Calculated properties

VGeSi [F222], (110) surface, 8.2 Å film | GGA-PBE | work function φ 4.31 eV
TaSe2 (tantalum diselenide), two-dimensional (2D) nanosheet | GGA-PBE | work function φ 5.36 eV
magnesium zinc oxide MgZn3O4 [Amm2, #38], (010) surface, t_film = 3.9 Å | GGA-PBEsol | work function φ 5.63 eV
CaBi2 intermetallic, (001)-oriented slab, with a thickness of about 9 Å | r²SCAN | work function φ 3.60 eV
cementite-type Pd3P (010), t_film = 3.7 Å | DFT-LDA | work function φ 4.72 eV
delta-Pd2Al3 (0001) [P-3m1, #164], t_film = 10.4 Å | r²SCAN | work function φ 4.10 eV
Au (gold), (001)-oriented slab, thickness of about 10 Å, with substitution of the outermost Au by Pt | GGA-PBE | work function φ 5.79 eV
titanium vanadium oxide TiVO4 [I-4m2, #119], (100) surface, t_film = 3.8 Å | DFT-LDA | work function φ 5.05 eV
AgCu2Al3 [C2], (100) surface, 6.8 Å film | r²SCAN | work function φ 4.51 eV
tungsten molybdenum silicide WMoSi4 [Cmme, #67], (110) surface, t_film = 7.8 Å | rSCAN | work function φ 4.93 eV
yttrium rhodium silicide YRh2Si2 [I4/mmm, #139], (100) surface, t_film = 8.0 Å | GGA-PBEsol | work function φ 4.28 eV
Hf4SeS3Te4, sheet | WC (remark: doubtful) | work function φ 4.75 eV
L10 NiPt [P4/mmm], (110) surface, 7.6 Å film | GGA-PBEsol | work function φ 5.39 eV
Ti2Ag [I4/mmm], (110) surface, 10.4 Å film | GGA-PBE | work function φ 3.84 eV
C16 Zr2Ni (101) [I4/mcm, #140], t_film = 8.2 Å | r²SCAN | work function φ 3.50 eV
BeGePAs [R3m], (11-20) surface, 5.7 Å film | GGA-PBE | work function φ 5.39 eV
sodium platinum carbide Na2PtC2 [P-3m1, #164], (11-20) surface, t_film = 6.8 Å | DFT-LDA (remark: doubtful) | work function φ 3.94 eV
CrB-type tantalum monoboride (001), t_film = 7.9 Å | r²SCAN | work function φ 3.62 eV [expt.: TaB (Cmcm): work function = 2.9 eV]
MnP [Pnma], (001) surface, 5.8 Å film | GGA-PBE (remark: doubtful) | work function φ 5.21 eV
TiSSe, two-dimensional (2D) nanosheet | GGA-PBEsol (remark: doubtful) | work function φ 5.44 eV
alpha-nickel monosulfide (11-20), t_film = 3.4 Å | GGA-PBE | work function φ 4.94 eV
B2 TiRu (110), t_film = 10.8 Å | r²SCAN | work function φ 4.58 eV
TlBiS2 [R-3m], (11-20) surface, 6.2 Å film | GGA-PBE | work function φ 4.32 eV
titanium tin selenide TiSnSe4, two-dimensional (2D) nanosheet | RPBE+SOC | work function φ 5.59 eV